[r²SCAN+rVV10] amorphous SiO2 with 4.1 OH per nm², band of the antisymmetric Si-C stretch of CH3 bonded to Si (mixed with the skeletal bend at Si bonded to two C, Cl and O; rock of CH3 bonded to Si; one mode per cell) at the reacting site after the step O-H* + SiMe3Cl → O-SiMe2Cl* + CH4, 1.5 nm² cell (remark: one small patch, and a learned potential made the glass; the product may have lower forms): mean length of the stretching bonds = 1.841 Å, Cartesian force constant between the bond's two atoms (along the bond) = 16.5 eV/Å², share of the named motion in the band = 55 %